First-principles data

At the RPBE//rev-vdW-DF2 level, the NH2 adsorbate on Rh(100) (remark: the same calculation in rev-vdW-DF2 missed its lab check) shows a formation energy with NH3(g) and H2(g) as reference states of -0.26 eV. At the RPBE//rev-vdW-DF2 level, EtCp adsorbed on Al-terminated Ni2Al3(10-11) (remark: the same calculation in rev-vdW-DF2 missed its lab check) shows a formation energy with CH4(g) and H2(g) as reference states of 7.31 eV. At the HSE06 hybrid DFT level, N-on-O substitutional defect near the amorphous HfO2/amorphous InGaZn4O7 heterointerface (0.2 Å into the amorphous InGaZn4O7 from interface 2, at a site bonded to 2 Hf + 1 Zn, Fermi level at the VBM of amorphous InGaZn4O7, against N2 molecules and O2 molecules) (remark: one site in one model; includes a wider rearrangement of the stack; not converged with the cell's size; not checked against measurements) shows an E^f (q = +4) of -4.29 eV and an E^f (q = +3) of -2.18 eV. At the HISS level, the hydrogen interstitial (H_i) in the vicinity of the interface between HfO2/SiO2 and Si0.75Ge0.25(001) coherently strained to silicon (1.4 Å into the amorphous SiO2 from interface 4, the lower (001) face of Si0.75Ge0.25 against SiO2, bonded to 1 Si at charge +1, bonded to 1 Si at charge -1, Fermi level at the VBM of Si0.75Ge0.25, against H2 molecules) (remark: one site in one model; its rebonding leaves an atom further out short of a bond; not checked against measurements) shows an E^f (q = +1) of 0.88 eV, an E^f (q = 0) of 1.13 eV and an E^f (q = -1) of 2.10 eV. At the optB88-vdW//rev-vdW-DF2 level, Ir(C2H4)2Cp adsorbed on Ir(211) precovered with 7.7 NH per nm² (1.82 nm² surface supercell) (remark: the same calculation in rev-vdW-DF2 missed its lab check on clean surfaces) shows a formation energy (against Ir(C2H4)2Cp(g)) of -0.85 eV and an adsorption energy relative to that on the clean surface (positive = destabilized) of 3.88 eV. According to r2SCAN meta-GGA, fluorine incorporated in place of oxygen in an amorphous In-Zn-O network (In-to-Zn ratio of 1 to 5) (site: O, original bonds: Zn 1.93/1.99/2.04/2.07 Å, Fermi level: CBM, reference states: ½F2 and ½O2) (remark: a learned potential made the glass; not checked against measurements; one site in one model) has a defect formation energy E^f[X^q] for q = +1 of -1.98 eV. According to DD-PBE0, self-trapped holes (a peroxide at charge +2) in amorphous InGaZnO4 (cooled at 270 K/ps) (localized on atoms a few Å from an O site at the valence-band maximum, starting O–Zn distances 1.94, 1.99 and 2.00 Å and O–In distance 2.22 Å, Fermi level set to the CBM, relative to the unperturbed film) (remark: a learned potential made the glass; not checked against measurements, and a related check on crystals missed; a single hole may be bound too weakly; one site in one model; includes a lasting rearrangement of the glass) has a defect formation energy E^f[X^q] for q = +1 of 1.97 eV. According to optB88-vdW//rev-vdW-DF2, SiHCl2/RhSi(011) (MnP-type, b < a < c setting, Si-terminated) with 12.6 Si/nm² preadsorbed (1.58 nm² surface supercell) (remark: the same calculation in rev-vdW-DF2 missed its lab check on clean surfaces; the search may have missed a lower arrangement of the layer) has a formation energy E_f with respect to gaseous HCl, SiH4 and H2 of -2.54 eV. According to HSE06 hybrid DFT, O vacancy in the vicinity of the a-HfO2/a-La2O3 interface (with the Fermi level at the a-La2O3 VBM and O2 molecules as reference state, 0.4 Å into a-HfO2 from interface 2, bonds to 3 hafnium and 1 lanthanum) (remark: one site in one model; not checked against measurements) has an E^f (q = 0) of 6.40 eV and an E^f (q = -1) of 10.56 eV. At the HSE06 hybrid DFT level, an O vacancy near the interface of monoclinic-phase ZrO2(001) on an amorphous SiO2 layer (1.9 Å into the amorphous SiO2 from interface 2, at a site bonded to 2 Si, Fermi level at the VBM of monoclinic ZrO2, against O2 molecules) (remark: one site in one model; not checked against measurements) shows an E^f (q = +1) of 4.09 eV and an E^f (q = 0) of 5.25 eV. According to r²SCAN+rVV10//rev-vdW-DF2, CHCCHCC adsorbed on the Al/Ir-terminated (110) surface of IrAl precovered with Al at 15.6 nm⁻² (1.02 nm² surface supercell) (remark: the same calculation in rev-vdW-DF2 missed its lab check on clean surfaces; the surface itself rearranges) has a formation energy with CH4(g) and H2(g) as reference states of 7.90 eV and an adsorption energy relative to that on the clean surface (positive = destabilized) of 0.32 eV. At the RPBE//rev-vdW-DF2 level, Cp adsorbed on Si-terminated Mo5Si3(110) (remark: the same calculation in rev-vdW-DF2 missed its lab check) shows a formation energy with CH4(g) and H2(g) as reference states of 6.73 eV. At the r2SCAN meta-GGA level, an O vacancy near the Si(001)/nitrided SiO2 interface (depth 4.0 Å from interface 1 into amorphous SiO2, site bonded to 2 Si, E_F at VBM(Si), relative to gas-phase O2 molecules) (remark: one site in one model; not checked against measurements) shows an E^f (q = +2) of 7.85 eV, an E^f (q = +1) of 7.60 eV and an E^f (q = 0) of 5.67 eV. According to HSE06 hybrid DFT, an Al-vacancy defect near the interface of pseudomorphically strained Al0.5Ga0.5N on GaN(0001) (1.6 Å into the Al0.5Ga0.5N from interface 1, the Ga face, (0001), of GaN against Al0.5Ga0.5N, at a site bonded to 4 N, Fermi level at the VBM of GaN, against fcc Al) (remark: one site in one model; a hybrid's energy for a metal is a doubtful reference; not checked against measurements) has an E^f (q = 0) of 9.63 eV, an E^f (q = -1) of 10.99 eV, an E^f (q = -2) of 12.74 eV and an E^f (q = -3) of 14.86 eV. According to RPBE//rev-vdW-DF2, SiH3SiH2SiH2 adsorbed on Si-terminated NbSi2(10-12) precovered with 7.8 CH3O per nm² (1.53 nm² cell) (remark: the same calculation in rev-vdW-DF2 missed its lab check on clean surfaces; the surface itself rearranges; the layer rearranges into a higher form than its reference, and a lower one may exist) has a formation energy with SiH4(g) and H2(g) as reference states of 1.94 eV. At the rev-vdW-DF2 level, Ni-terminated δ-Ni2Si(100) (axes b < a < c) precovered with 2.9 PF3 per nm² with adsorbed atomic Si (1.05 nm² surface supercell) (remark: this method missed its lab check on clean surfaces) shows a formation energy with SiH4(g) and H2(g) as reference states of -0.54 eV. According to HISS, interstitial molecular N2 in amorphous In2O3 (at a site beside a void where it rests at charge 0 as an N2 molecule, with N bonded to no metal, and N bonded to In at 2.53 Å, In at 2.64 Å, Fermi level at the conduction band minimum, against N2 gas) (remark: a learned potential made the glass; not checked against measurements; without dispersion; one site in one model; includes a lasting rearrangement of the glass) has a defect formation energy E^f[X^q] for q = 0 of 1.39 eV. According to optB88-vdW//rev-vdW-DF2, Ru(CH3NC(CH3)NCH2)(Me-amd)(CO)2 adsorbed on Al/Ru-terminated RuAl(110) (Me-amd: N,N'-dimethylacetamidinate) (remark: the same calculation in rev-vdW-DF2 missed its lab check) has a ΔE_form, energy zero set by solid Ru and CH4, NH3, H2O and H2 gases of 8.52 eV. According to r²SCAN+rVV10//rev-vdW-DF2, OH on CO-precovered Mo(110) (12.5 CO/nm²) (1.12 nm² surface supercell) (remark: the same calculation in rev-vdW-DF2 missed its lab check on clean surfaces) has a formation energy with H2O(g) and H2(g) as reference states of -1.42 eV and an adsorption energy relative to that on the clean surface (positive = destabilized) of 0.14 eV. According to RPBE//rev-vdW-DF2, Mo((CH3)3CN)2 adsorbed on Mo/Si-terminated tetragonal MoSi2(110) (remark: the same calculation in rev-vdW-DF2 missed its lab check) has a ΔE_f [Mo(s), CH4(g), NH3(g), H2(g) reference] of 7.39 eV. According to optB88-vdW//rev-vdW-DF2, SiHN(C(CH3)(NCH3))(CH3) adsorbed on a cobalt/silicon-terminated CoSi2(110) slab (remark: the same calculation in rev-vdW-DF2 missed its lab check) has a reaction energy of formation from gaseous CH4, NH3, SiH4 and H2 of 2.31 eV. According to HISS, a Si vacancy near the Si2N2O/Si(001) interface (in Si, d = 5.2 Å from interface 1, site CN = 4 (Si), E_F − E_V(Si) = 0, referenced to Si) (remark: one site in one model; a nearby site is lower; a lower state of another sort isn't counted; not checked against measurements) has an E^f (q = +1) of 3.74 eV, an E^f (q = -1) of 4.97 eV and an E^f (q = -2) of 6.43 eV. According to HISS, In on Si's site near the interface of pseudomorphic Si0.75Ge0.25 on Si(001) (2.0 Å into the Si from interface 1, at a site bonded to 4 Si, Fermi level at the VBM of Si0.75Ge0.25, against tetragonal In and Si) (remark: one site in one model; a hybrid's energy for a metal is a doubtful reference; not checked against measurements) has an E^f (q = 0) of 1.83 eV and an E^f (q = -1) of 1.79 eV. According to optB88-vdW//rev-vdW-DF2, Al(C2H5)Cp adsorbed on Al/Cu-terminated η2-CuAl(001) (axes b < c < a) (remark: the same calculation in rev-vdW-DF2 missed its lab check) has a formation energy with Al(s), CH4(g) and H2(g) as reference states of 5.86 eV. At the rev-vdW-DF2 level, HCO adsorbed on Ru(10-15) precovered with 1.2 chd per nm² (1.69 nm² cell, chd: 1,3-cyclohexadiene) (remark: this method missed its lab check on clean surfaces) shows a formation energy E_f with respect to gaseous CH4, H2O and H2 of 0.88 eV. According to HSE06 hybrid DFT, fluorine incorporated in place of oxygen in an amorphous Ga-Zn-O network (Ga-to-Zn ratio of 5 to 1) (site: O, original coordination: 3 Ga (1.81, 1.87, 1.96 Å), Fermi level: CBM, reference states: ½F2 and ½O2) (remark: a learned potential made the glass; not checked against measurements; one site in one model) has a defect formation energy E^f[X^q] for q = +1 of -0.21 eV. According to RPBE//rev-vdW-DF2, H/CoAl(110) (Al/Co termination, Co precoverage 17.6 nm⁻²) (0.91 nm² surface supercell) (remark: the same calculation in rev-vdW-DF2 missed its lab check on clean surfaces; may include the slab's own magnetism) has a formation energy referenced to gas-phase H2 of -0.49 eV and an adsorption energy relative to that on the clean surface (positive = destabilized) of 0.11 eV. At the optB88-vdW//rev-vdW-DF2 level, SiH2I adsorbed on the Si-terminated Mo3Si(110) surface pre-covered by 7.4 Br nm⁻² (1.35 nm² surface supercell) (remark: the same calculation in rev-vdW-DF2 missed its lab check on clean surfaces; the layer rearranges into a higher form than its reference, and a lower one may exist) shows a formation energy E_f with respect to gaseous SiH4, HI and H2 of -0.36 eV. At the r2SCAN meta-GGA level, interstitial O near the interfaces of the Hf0.5Zr0.5O2/SiO2 stack on Si(001) (0.6 Å into the Si from interface 1, the upper (001) face of Si against SiO2, bonded to 2 Si at charge 0, Fermi level at the VBM of Si, against O2 molecules) (remark: one site in one model; the defect moves or rebonds away from this site; not converged with the cell's size; not checked against measurements) shows an E^f (q = 0) of -4.57 eV. At the r2SCAN meta-GGA level, N on O's site near the interface of amorphous Al2O3 on amorphous In3GaZn2O8 (0.1 Å into the amorphous In3GaZn2O8 from interface 1, at a site bonded to 1 Al + 1 Ga + 1 In, Fermi level at the VBM of amorphous In3GaZn2O8, against N2 molecules and O2 molecules) (remark: one site in one model; not checked against measurements) shows an E^f (q = 0) of 4.77 eV and an E^f (q = -1) of 5.58 eV. According to HSE06 hybrid DFT, vacant O site in amorphous In–Ga oxide (In:Ga = 2:1) (averaged over 10 sites, each O site surrounded by 2 In + 1 Ga, Fermi level at the conduction band minimum, referenced to ½O2) (remark: a learned potential made the glass; not checked against measurements) has a defect formation energy E^f[X^q] for q = +2 of 2.20 eV. At the RPBE//rev-vdW-DF2 level, SiHI2* on acac-precovered CoSi(100) (mixed Co–Si termination, 2.6 acac ligands/nm²) (1.56 nm² cell, acac: acetylacetonate) (remark: the same calculation in rev-vdW-DF2 missed its lab check on clean surfaces) shows a formation energy E_f with respect to gaseous HI, SiH4 and H2 of -1.03 eV.